Simulation summary

When Zr3S2Se4 [P-3m1] (-2% biaxial strain in the (0001) plane) is calculated with r2SCAN+rVV10, the average volume per atom is 23.9 Å³ per atom.

We ran r2SCAN on In3PSb2 [Imm2] and found that its average volume per atom is 31.7 Å³ per atom.